DFT results

Q: What does MACE-MPA-0 (machine-learned potential) give for CdHg4Se3Te2 [Cm, monoclinic]?
A: The compression modulus is 37 GPa.

Q: What does SCC-DFTB+LJ (tight binding) give for C4H6 [C2/m] (-0.75% biaxial strain in the (001) plane)?
A: The directionally averaged hole effective mass (harmonic mean) is 2.094 m₀.

Task: estimate the HSE06 result for In2WBr6 [Fm-3m, cubic].
Answer: lowest optical phonon frequency at Γ (imaginary shown as negative) -235.9 cm-1

Task: estimate the r2SCAN result for Ba3ZnS4 [R-3c, rhombohedral].
Answer: electron band mass 0.90 m₀